| formula | space group | theory | remark | AuCuSn₂–PdCuSn₂ mixing energy (R3 endmembers as reference) [meV per atom] |
|---|---|---|---|---|
| AuCu₃Pd₂Sn₆ | #146 | r²SCAN | doubtful | -12.06 |